compound, symmetry, functional, bulk modulus [GPa]
DyMnOs, Cmcm, r2SCAN, 133
ordered In₀.₅Ga₁.₅O₃, "Cm, no. 8", r2SCAN, 164